tetragonal In1 Mg4 Pt3 (space group P4/mmm); DFT (r2SCAN); E_form -0.7 eV per atom
monoclinic Mo2 S6 Ti1 (space group Cm), -1% equibiaxial strain in (100); rev-vdW-DF2; D(E) averaged from about 0.2 eV below to about 0.2 eV above E_F 0.430 states/eV per atom; energy relative to the unstrained structure 1.661 meV atom⁻¹; mean in-plane normal stress in the tension-positive convention -1.374 GPa
BaZrO3 (space group Pm-3m), on the lattice of BaNpO3; hybrid DFT (HSE06); calculated min. direct gap 4.650 eV; vs expt.: unstrained BaZrO3 (cubic perovskite, Pm-3m): smallest direct gap 5.3 eV (Γ-Γ)
rhombohedral Se1 Sn3 Te4 Zn2 (space group R3m), at the lattice parameters of Pb3Zn2SeTe4; vdW-DF2; D(E) averaged from about 0.2 eV below to about 0.2 eV above E_F 0.141 states/eV per atom
Mg2La2Sb2O (space group I4/mmm); r2SCAN+D3(BJ)-ATM; D(E) averaged from about 0.2 eV below to about 0.2 eV above E_F 0.544 states/eV per atom
tetragonal Ag1 Cu1 O4 Te1 (space group I-4); rVV10; E_form -0.6 eV per atom
tetragonal Mn1 Pd6 Sc1 (space group P4/mmm); PBEsol+DMFT; maximum PM-phase persistent d-shell moment 4.069 μ_B; max. d-shell μ_inst 4.153 μ_B
Ga2Al4P3As3 (space group Pm), -1% biaxial strain in the (001) plane; HSE06@PBE; calculated min. direct gap 1.979 eV